Simulation summary

| formula | symmetry | system | functional | remark | result |
|---|---|---|---|---|---|
| InGaZnO4 quenched into the amorphous state at 270 K ps⁻¹ | - | In atom (bonded to 6 O; 2.37 Å from the defect) at an O vacancy (charge +2; the missing O was bonded to 3 In and 1 Zn; nearest metals In at 1.8 Å, Zn at 2.2 Å, In at 2.4 Å, In at 2.6 Å and Zn at 3.3 Å) | r²SCAN | not checked against measurements; a learned potential made the glass; includes a lasting rearrangement of the glass; without the cell's charged background, about 0.2 eV higher per unit of positive charge; with the core hole its sign may differ | initial-state In 1s core-level binding energy shift relative to the In average in the defect-free film 0.06 eV; initial-state ΔBE(In 1s) vs. the same atom without the defect 0.15 eV |
| HfO2 (T phase, P42/nmc symmetry) | - | polar-phase (001) in-plane lattice, ε∥ = -3%, this phase in its lowest-energy epitaxial orientation | LDA | the same calculation in r2SCAN+rVV10 missed its lab check | film energy relative to the polar orthorhombic phase (Pca2_1) film 32.7 meV per formula unit |
| amorphous InZnO_x (In/Zn = 5/1) | - | O atom (bonded to 3 In; 3.50 Å from the defect) at an O vacancy (charge +2; the missing O was bonded to 2 In and 1 Zn; nearest metals In at 1.9 Å, Zn at 2.0 Å, In at 2.2 Å, In at 3.0 Å and In at 3.2 Å) | LAK on r2SCAN geometries | such values missed their lab check; a learned potential made the glass; the structure isn't a minimum in HSE06 | ¹⁷O QCC (C_Q) 4.58 MHz |
| hexagonal Y5Si3H | P6_3/mcm | r2SCAN-relaxed structure | r2SCAN with spin–orbit coupling + Boltzmann transport with a constant mean free path | the same calculation in r2SCAN missed its lab check; a lower, magnetic state may exist; the mean Hall coefficient's sign depends on the scattering that is assumed; so anisotropic that a polycrystal's value can lie far from the mean | ordinary low-field Hall coefficient RH for B ∥ a at 295 K (negative for electrons) -9.47 ×10⁻¹⁰ m³/C; low-field ordinary Hall coefficient RH at 295 K for B ∥ c 28.2 ×10⁻¹⁰ m³/C; low-field ordinary Hall constant at 295 K, averaged over field directions (positive if hole-like) 3.10 ×10⁻¹⁰ m³/C |
| amorphous GaZnO_x (Ga/Zn = 2/1) | - | O atom (bonded to 3 Ga; 3.01 Å from the defect) at interstitial H (charge +1; as a hydroxyl; nearest metals Zn at 2.3 Å, Ga at 2.4 Å, Zn at 2.6 Å, Zn at 2.8 Å and Ga at 3.1 Å) | r²SCAN | not checked against measurements; a learned potential made the glass; without the cell's charged background, about 0.2 eV higher per unit of positive charge; with the core hole its sign may differ | initial-state O 1s core-level binding energy shift relative to the O average in the defect-free film 0.39 eV; initial-state ΔBE(O 1s) vs. the same atom without the defect 0.08 eV |
| gas-phase reaction Al(N(CH3)2)2(CH3) → Al(N(CH3)2)(CH3) + N(CH3)2 | - | - | a collision-limit estimate on ωB97M-V//PBE0-D3(BJ) with Lindemann falloff | not checked against measurements | log10 of the upper-bound first-order rate constant (s⁻¹) at 300 °C under 100 Pa of N2 -16.0 |
| β-Si3N4 | - | platinum in an interstitial position, μ_tot(q = +1) = 1 μB, μ_tot(q = 0) = 0 μB | HSE | the carrier changes its orbital on the way; one vibration describes it poorly; such barriers missed their lab check, and real ones can be far lower | nonradiative hole capture barrier in the Marcus approximation, charge state 0 before capture 0.07 eV |
| gas-phase dissociation TaEtCl2 → TaEtCl + Cl | - | - | PBE0-D3(BJ)//ωB97X-D3(BJ) | not checked against measurements; a ground state's spin is unsure | D_0 4.84 eV |
| Ge | Fd-3m | in shear on (111) along [11-2], other stresses relaxed | r²SCAN | - | shear force per unit deformed area at 21% shear strain 5.97 GPa; shear force per unit deformed area at 24.5% shear strain 6.16 GPa; shear force per unit deformed area at 28% shear strain 6.21 GPa; shear force per unit deformed area at 31.5% shear strain 6.26 GPa; shear force per unit deformed area at 35% shear strain 6.19 GPa; shear force per unit deformed area at 38.5% shear strain 6.00 GPa |
| gas-phase reaction BH2(NEtMe) → BH2 + NEtMe | - | - | ωB97M-V//PBE0-D3(BJ) | not checked against measurements | BDE_298 555.4 kJ mol⁻¹; Gibbs free energy change of the reaction at 298 K and 1 bar 503 kJ mol⁻¹; Gibbs free energy change of the reaction at 500 K and 1 bar 467 kJ mol⁻¹; Gibbs free energy change of the reaction at 700 K and 1 bar 431 kJ mol⁻¹ |
| dissociation of adsorbed CH3OH into adsorbed CH3O and H on Cl-precovered Rh(111) (6.0 Cl atoms per nm²) | - | cell cross-section 1.01 nm^2 | RPBE//rev-vdW-DF2 | - | forward activation barrier from the adsorbed reactant 1.19 eV; reverse barrier height, Eb,rev, from products at infinite separation on the surface 0.49 eV; energy of the activated complex relative to the reactant in the gas phase 1.19 eV; change in transition-state energy from the clean surface, with both energies relative to the gas 0.29 eV |
| *CHCCH → *CHC + *CH on the Si-terminated (111) facet of CoSi2 | - | - | rev-vdW-DF2 | this method missed its lab check | forward activation barrier from the adsorbed reactant 1.33 eV |